Simulation summary

* the gas-phase dissociation WOCl2 → WOCl + Cl: B2GP-PLYP-D3(BJ)//ωB97X-D3(BJ) (remark: not checked against measurements; a ground state's spin is unsure) bond dissociation energy at 0 K 4.71 eV
* gas-phase AlF3(CO) fragmentation yielding AlF3 and CO: r2SCAN-D4//ωB97X-D3(BJ) (remark: not checked against measurements) bond dissociation energy at 0 K 0.67 eV
* gas-phase dissociation ZnCp → Zn + Cp: PBE0-D3(BJ)//ωB97X-D3(BJ) (remark: not checked against measurements) bond dissociation energy at 0 K 0.71 eV
* dissociation of SO(OH)2 into SO2(OH) and H in the gas phase, parent molecule: sulfurous acid: r2SCAN-D4//ωB97X-D3(BJ) (remark: not checked against measurements) bond dissociation energy at 0 K 3.40 eV
* the gas-phase dissociation Mg(OH) → Mg + OH: B2GP-PLYP-D3(BJ)//ωB97X-D3(BJ) (remark: not checked against measurements) bond dissociation energy at 0 K 3.10 eV
* gas-phase dissociation SiCpCl3 → SiCpCl2 + Cl: r2SCAN-D4//ωB97X-D3(BJ) (remark: not checked against measurements) bond dissociation energy at 0 K 4.63 eV
* gas-phase dissociation SnF4(thf) → SnF4 + THF, thf: tetrahydrofuran: B2GP-PLYP-D3(BJ)//ωB97X-D3(BJ) (remark: not checked against measurements) bond dissociation energy at 0 K 1.10 eV
* gas-phase SiH3OO fragmentation yielding O2 and SiH3, parent molecule: silylperoxyl radical: CCSD(T)//ωB97X-D3(BJ) (remark: not checked against measurements) bond dissociation energy at 0 K 2.10 eV
* the gas-phase dissociation ReI → Re + I: PBE0-D3(BJ)//ωB97X-D3(BJ) (remark: not checked against measurements; includes a large, rough spin-orbit shift; a ground state's spin is unsure) bond dissociation energy at 0 K 2.31 eV
* the gas-phase dissociation InMe2(nBu) → InMe2 + nBu: B2GP-PLYP-D3(BJ)//ωB97X-D3(BJ) (remark: not checked against measurements) bond dissociation energy at 0 K 2.52 eV
* the gas-phase dissociation AlBr3(C2H4) → AlBr2(C2H4) + Br: B2GP-PLYP-D3(BJ)//ωB97X-D3(BJ) (remark: not checked against measurements) bond dissociation energy at 0 K 3.69 eV
* dissociation of VBr4 into VBr3 and Br in the gas phase: CCSD(T)//ωB97X-D3(BJ) (remark: not checked against measurements; some of this molecule's thresholds have a large triples correction) bond dissociation energy at 0 K 2.65 eV
* gas-phase dissociation Ni(CO)2(PMe3) → Ni(CO)2 + PMe3: r2SCAN-D4//ωB97X-D3(BJ) (remark: not checked against measurements) bond dissociation energy at 0 K 1.77 eV
* dissociation of SnCl2I2 into SnClI2 and Cl in the gas phase: PBE0-D3(BJ)//ωB97X-D3(BJ) (remark: not checked against measurements) bond dissociation energy at 0 K 3.36 eV
* gas-phase W(CO)2(N2) fragmentation yielding W(CO)2 and N2: PBE0-D3(BJ)//ωB97X-D3(BJ) (remark: not checked against measurements) bond dissociation energy at 0 K 1.51 eV
* dissociation of IrCl2 into IrCl and Cl in the gas phase: ωB97M-V//ωB97X-D3(BJ) (remark: not checked against measurements) bond dissociation energy at 0 K 3.92 eV
* dissociation of AlCl3(AsH3) into AlCl2(AsH3) and Cl in the gas phase: B2GP-PLYP-D3(BJ)//ωB97X-D3(BJ) (remark: not checked against measurements) bond dissociation energy at 0 K 5.15 eV
* gas-phase dissociation TeCl(OMe) → Te(OMe) + Cl: B2GP-PLYP-D3(BJ)//ωB97X-D3(BJ) (remark: not checked against measurements) bond dissociation energy at 0 K 2.67 eV
* gas-phase dissociation GaMe2(StBu) → GaMe(StBu) + CH3: r2SCAN-D4//ωB97X-D3(BJ) (remark: not checked against measurements) bond dissociation energy at 0 K 2.87 eV
* gas-phase dissociation SnCl2(thf) → SnCl2 + THF, thf: tetrahydrofuran: ωB97M-V//ωB97X-D3(BJ) (remark: not checked against measurements) bond dissociation energy at 0 K 0.90 eV
* gas-phase dissociation SiMe2(NiPr2) → SiMe(NiPr2) + CH3: PBE0-D3(BJ)//ωB97X-D3(BJ) (remark: not checked against measurements) bond dissociation energy at 0 K 2.17 eV
* dissociation of SiHBr into SiBr and H in the gas phase: CCSD(T)//ωB97X-D3(BJ) (remark: not checked against measurements) bond dissociation energy at 0 K 3.08 eV
* gas-phase dissociation TiCpF2 → TiF2 + Cp: PBE0-D3(BJ)//ωB97X-D3(BJ) (remark: not checked against measurements) bond dissociation energy at 0 K 4.09 eV
* gas-phase dissociation Al(nBu)Cl2 → AlCl2 + nBu: ωB97M-V//ωB97X-D3(BJ) (remark: not checked against measurements) bond dissociation energy at 0 K 3.53 eV